DFT results

Calculations on tetragonal ScTaO₄ (scandium tantalate) (P4̄m2) with LDA yield a hole effective mass (harmonic mean over directions) of 1.148 m0.

Calculations on orthorhombic LaAlO₃ (lanthanum aluminate) (Imma) ((001)-plane biaxial strain: -1%) with PBEsol (remark: doubtful) yield a hole effective mass (harmonic mean over directions) of 1.002 m0.

Calculations on a 2D form of In₂GaSe₃ (-1% uniaxial strain along the shortest lattice vector) with WC yield a hole effective mass (harmonic mean over directions) of 3.219 m0.

With PBE, we obtain for ScAgSe2 (R3m) (on the lattice of ScAgS2) a hole effective mass (harmonic mean over directions) of 0.286 m0.

Calculations on orthorhombic ZnCl₂ (zinc chloride) (Ibam) with PBE+D3(BJ) (remark: doubtful) yield a hole effective mass (harmonic mean over directions) of 1.202 m0.

Calculations on monoclinic W₄SeS₇ (Cm) (ε_biax = -3% in the (100) plane, all other strains zero) with GFN1-xTB (tight binding) (remark: doubtful: it relaxed to a cell whose proportions differ from the given one's by over 8%) yield a hole effective mass (harmonic mean over directions) of 1.019 m0, a strain energy of 24.83 meV atom⁻¹ and a mean in-plane stress (negative in compression) of -8.169 GPa.

With r²SCAN, we obtain for orthorhombic Be₃ZnO₄ (Amm2) (+0.75% [010] uniaxial strain) a hole effective mass (harmonic mean over directions) of 1.374 m0.

With PBEsol, we obtain for monoclinic SnSi₄Ge₅ (Cm) (uniaxial ε_[001] = +2.4%, ε_⊥ = 0) (remark: doubtful: the gap is so narrow that the bands may be inverted) a hole effective mass (harmonic mean over directions) of 0.089 m0.

Calculations on tetragonal CdAlInTe₄ (I4̄) with LDA yield a hole effective mass (harmonic mean over directions) of 0.215 m0.

Calculations on a sheet of CdInAlSe4 with PBE yield a hole effective mass (harmonic mean over directions) of 0.596 m0.

Calculations on monoclinic CdGe₂SiS₅ (Cm) with PBE (remark: doubtful: the gap is so narrow that the bands may be inverted) yield a hole effective mass (harmonic mean over directions) of 0.361 m0.

Calculations on orthorhombic BaCaTi₂O₆ (Amm2) ((001)-plane biaxial strain: +1%) with PBE yield a hole effective mass (harmonic mean over directions) of 1.351 m0, a strain energy of 2.260 meV atom⁻¹ and a mean in-plane stress (negative in compression) of 3.092 GPa.